DFT results

Task: estimate the HSE06 result for tetragonal ScPtPd2 [P4/mmm, no. 123] (pressurized to 5 GPa).
Answer: average volume per atom 15.3 Å³/atom

Q: What does evGW0@PBEsol give for 2H-AgInO2?
A: The calculated bandgap energy is 1.67 eV.
Experimentally, AgInO2 (R-3m) has a band gap of 2.0 eV.

Q: What does HISS give for rhombohedral InBNAs [R3m, no. 160] (+1.5% [1-100]/[0001] shear strain) (remark: doubtful)?
A: The calculated direct band gap is 0.522 eV.

Q: What does MACE-MPA-0 (machine-learned potential) give for cubic Ba2FeInO6 [Fm-3m, no. 225] (remark: not the ground state)?
A: The lowest zone-center optical phonon frequency (negative if imaginary) is 92.87 cm^-1.